First-principles data

When the (010) surface of RhCoPt2 in C2/m (8.1 Å film) is calculated with GGA-PBEsol, the DOS near EF (about ±0.2 eV) is 1.632 states/eV per atom, the spin polarization P close to the Fermi level is -20.39 % and the largest single-site spin moment (m_max) is 2.072 μ_B.
When V2NbB2C in P-3m1 is calculated with MACE-MPA-0 (machine-learned potential), the volume per atom is 10.4 Å^3/atom.
We ran GGA-PBEsol on a sheet of BN in P-6m2 (1 layer) (remark: doubtful: it includes the strain energy of another functional's geometry) and found that its cleavage energy Ecl is 0.03 J m-2.
When Zr₄Ti₄N₅ in P-4m2, no. 115 is calculated with LDA, the DOS near EF (about ±0.4 eV) is 0.600 states/eV per atom.